{"formula": "amorphous InGaZnO4 cooled from the melt at 270 K/ps", "case": "O atom (bonded to 2 In and 1 Ga at 1.86 to 2.13 Å), pristine, quenched model 3", "xc": "LAK on r2SCAN geometries", "remark": "such values missed their lab check; a learned potential made the glass", "oxygen-17 quadrupolar coupling C_Q [MHz]": 4.30}